## MnP-type GePt (Pnma)
DFT-r2SCAN results
rms displacement at 298 K (Pt, a): 0.078 Å
rms displacement at 298 K (Pt, b): 0.085 Å
rms displacement at 298 K (Pt, c): 0.073 Å
rms displacement at 298 K (Ge, a): 0.078 Å
rms displacement at 298 K (Ge, b): 0.077 Å
rms displacement at 298 K (Ge, c): 0.074 Å

## Sr3Bi2Se6 (R-3m)
r²SCAN+rVV10 results
rms displacement at 298 K (Sr, c): 0.101 Å
rms displacement at 298 K (Sr, perpendicular to c): 0.093 Å
rms displacement at 298 K (Bi, c): 0.122 Å
rms displacement at 298 K (Bi, perpendicular to c): 0.114 Å
rms displacement at 298 K (Se, c): 0.105 Å
rms displacement at 298 K (Se, perpendicular to c): 0.099 Å

## LaVGe3 (P63/mmc)
DFT-r2SCAN results
rms displacement at 298 K (La, c): 0.079 Å
rms displacement at 298 K (La, perpendicular to c): 0.080 Å
rms displacement at 298 K (V, c): 0.075 Å
rms displacement at 298 K (V, perpendicular to c): 0.069 Å
rms displacement at 298 K (Ge, c): 0.084 Å
rms displacement at 298 K (Ge, perpendicular to c): 0.072 Å

## CaMn2O4 (Pbcm)
r²SCAN+U results
rms displacement at 298 K (O, a): 0.081 Å
rms displacement at 298 K (O, b): 0.076 Å
rms displacement at 298 K (O, c): 0.070 Å

## RbLiHfS3 (Cmcm)
DFT-r2SCAN results
rms displacement at 298 K (Rb, a): 0.132 Å
rms displacement at 298 K (Rb, b): 0.128 Å
rms displacement at 298 K (Rb, c): 0.154 Å
rms displacement at 298 K (Li, a): 0.108 Å
rms displacement at 298 K (Li, b): 0.140 Å
rms displacement at 298 K (Li, c): 0.100 Å

## TiW3 (P4/mmm)
DFT-r2SCAN results
rms displacement at 298 K (Ti, c): 0.063 Å
rms displacement at 298 K (Ti, perpendicular to c): 0.061 Å
rms displacement at 298 K (W, c): 0.055 Å
rms displacement at 298 K (W, perpendicular to c): 0.055 Å

## CrLi2O4V (C2/m)
r²SCAN+U results
rms displacement at 298 K (Li, a): 0.103 Å
rms displacement at 298 K (Li, b): 0.125 Å
rms displacement at 298 K (Li, c): 0.121 Å
rms displacement at 298 K (Cr, a): 0.061 Å
rms displacement at 298 K (Cr, b): 0.052 Å
rms displacement at 298 K (Cr, c): 0.056 Å

## IrO4Ru (I41md)
DFT-r2SCAN results
rms displacement at 298 K (Ru, c): 0.042 Å
rms displacement at 298 K (Ru, perpendicular to c): 0.047 Å
rms displacement at 298 K (Ir, c): 0.040 Å
rms displacement at 298 K (Ir, perpendicular to c): 0.044 Å
rms displacement at 298 K (O, c): 0.056 Å
rms displacement at 298 K (O, perpendicular to c): 0.065 Å